Calculated properties

CsCuPTeSe2 (P2_1/c), temperature: 300 by Boltzmann equation in the hybrid HSE06 => mean width of the phonons, as a share of their frequency, at 300 K by the Boltzmann equation in HSE06 8.30 %
bismuth nickelate (BiNiO3) (P-1), temperature: 300 by Boltzmann equation in the hybrid HSE06 => mean width of the phonons, as a share of their frequency, at 300 K by the Boltzmann equation in HSE06 3.56 %, share of the lattice thermal conductivity that is tunnelling between modes at 300 K by the Boltzmann equation in HSE06 18.77 %
Cs3Ga2(AsO4)3 (Cm), temperature: 300 by Boltzmann equation in the hybrid HSE06 => mean width of the phonons, as a share of their frequency, at 300 K by the Boltzmann equation in HSE06 30.45 %
FeB2P3O12 (C2), temperature: 300 by Boltzmann equation in the hybrid HSE06 => mean width of the phonons, as a share of their frequency, at 300 K by the Boltzmann equation in HSE06 1.72 %, share of the lattice thermal conductivity that is tunnelling between modes at 300 K by the Boltzmann equation in HSE06 9.11 %
PbInSeI (R3m), temperature: 300 by Boltzmann equation in the hybrid HSE06 => mean width of the phonons, as a share of their frequency, at 300 K by the Boltzmann equation in HSE06 10.80 %
NaFeS2 (Pna2_1), temperature: 300 by Boltzmann equation in the hybrid HSE06 => mean width of the phonons, as a share of their frequency, at 300 K by the Boltzmann equation in HSE06 5.00 %, share of the lattice thermal conductivity that is tunnelling between modes at 300 K by the Boltzmann equation in HSE06 17.00 %
chromium(II) fluoride (CrF2) (P2_1/c), temperature: 300 by Boltzmann equation in the hybrid HSE06 => mean width of the phonons, as a share of their frequency, at 300 K by the Boltzmann equation in HSE06 2.96 %, share of the lattice thermal conductivity that is tunnelling between modes at 300 K by the Boltzmann equation in HSE06 5.40 %
Mn6TeO12 (R-3), temperature: 300 by Boltzmann equation in the hybrid HSE06 => mean width of the phonons, as a share of their frequency, at 300 K by the Boltzmann equation in HSE06 2.57 %, share of the lattice thermal conductivity that is tunnelling between modes at 300 K by the Boltzmann equation in HSE06 14.99 %
thallium antimony sulfide (TlSbS2) (P-1), temperature: 300 by Boltzmann equation in the hybrid HSE06 => mean width of the phonons, as a share of their frequency, at 300 K by the Boltzmann equation in HSE06 9.36 %
Sr2Th5V8O32 (P-4), temperature: 300 by Boltzmann equation in the hybrid HSE06 => mean width of the phonons, as a share of their frequency, at 300 K by the Boltzmann equation in HSE06 2.35 %, share of the lattice thermal conductivity that is tunnelling between modes at 300 K by the Boltzmann equation in HSE06 23.13 %
YV(BO3)2 (R-3), temperature: 300 by Boltzmann equation in the hybrid HSE06 => mean width of the phonons, as a share of their frequency, at 300 K by the Boltzmann equation in HSE06 1.37 %, share of the lattice thermal conductivity that is tunnelling between modes at 300 K by the Boltzmann equation in HSE06 3.04 %
CrRu(BO3)2 (R-3), temperature: 300 by Boltzmann equation in the hybrid HSE06 => mean width of the phonons, as a share of their frequency, at 300 K by the Boltzmann equation in HSE06 0.56 %, share of the lattice thermal conductivity that is tunnelling between modes at 300 K by the Boltzmann equation in HSE06 0.47 %
MgVO2 (R-3m), temperature: 300 by Boltzmann equation in the hybrid HSE06 => mean width of the phonons, as a share of their frequency, at 300 K by the Boltzmann equation in HSE06 0.62 %, share of the lattice thermal conductivity that is tunnelling between modes at 300 K by the Boltzmann equation in HSE06 0.45 %
Cu9Cd3SnSb3S13 (R3), temperature: 300 by Boltzmann equation in the hybrid HSE06 => mean width of the phonons, as a share of their frequency, at 300 K by the Boltzmann equation in HSE06 9.74 %
pyrochlore Lu2V2O7 (Fd-3m), temperature: 300 by Boltzmann equation in the hybrid HSE06 => mean width of the phonons, as a share of their frequency, at 300 K by the Boltzmann equation in HSE06 17.73 %
MgMnSe2 (P-4m2), temperature: 300 by Boltzmann equation in the hybrid HSE06 => mean width of the phonons, as a share of their frequency, at 300 K by the Boltzmann equation in HSE06 1.02 %, share of the lattice thermal conductivity that is tunnelling between modes at 300 K by the Boltzmann equation in HSE06 0.40 %